| Formula | Space group | Case | Functional | Remark | Surface energy γ relative to the bulk crystal and gas-phase H2 [J m-2] |
|---|---|---|---|---|---|
| zinc-blende SiGe | F-43m | (110) surface, 7.9 Å film, hydrogen-capped | r²SCAN | doubtful: it includes the strain energy of another functional's geometry | 0.230 |
| SnGe4Si | P3m1 | (11-20) surface, 8.3 Å film, hydrogen-capped | r²SCAN+D3(BJ)-ATM | - | 0.317 |
| 4H-SiC(10-10) surface | - | H-terminated 8.1 Å slab | WC | doubtful: it includes the strain energy of another functional's geometry | -0.044 |
| tetragonal SnSi2Ge3(100) surface | I-4m2, no. 119 | H-terminated 6.1 Å slab | PBEsol | - | 0.290 |
| cubic C(110) surface | Fd-3m, no. 227 | H-terminated 8.8 Å slab | PBE | - | -0.815 |
| monoclinic ordered Sn0.25Si0.25Ge0.5(100) surface | C2/m, no. 12 | H-terminated 6.8 Å slab | LDA | doubtful: it includes the strain energy of another functional's geometry | 0.161 |
| diamond-cubic Ge | Fd-3m | (110) surface, 6.1 Å film, hydrogen-capped | r²SCAN | - | 0.331 |
| Si-III(110) surface | - | H-terminated 9.4 Å slab | PBEsol | doubtful: it includes the strain energy of another functional's geometry | 0.159 |
| GeSi3 | P3m1 | (11-20) surface, 7.7 Å film, hydrogen-capped | PET-OMat-S (machine-learned potential) | - | 0.121 |
| orthorhombic GeSi5(100) surface | Imm2, no. 44 | H-terminated 7.8 Å slab | PET-OMAD-S (machine-learned potential) | - | 0.168 |
| cubic ordered Sn0.5Ge0.5(110) surface | F-43m, no. 216 | H-terminated 8.6 Å slab | PBEsol | - | 0.404 |
| zinc-blende SnC | F-43m | (110) surface, 9.0 Å film, hydrogen-capped | PBE | - | -0.238 |